w-aluminum nitride, (B(Al) + N(i)) complex, charge +1, spin 1, about Cs symmetry, nucleus: N with 4 Al at 1.84 to 1.87 Å, 2.64 Å from the atom with the most spin | HSE06 (remark: the ground state is unsure) | isotropic hyperfine parameter A_iso of ¹⁴N: 3.13 MHz | axial part b of the ¹⁴N hyperfine interaction (A∥ = a_iso + 2b): 1.16 MHz | ¹⁴N quadrupole coupling constant e²qQ/h: -0.41 MHz | asymmetry parameter η: 0.76 | Voronoi atomic spin population ρ: 0.042 electrons | l = 0 projected spin population in the atom's PAW sphere: 0.003 electrons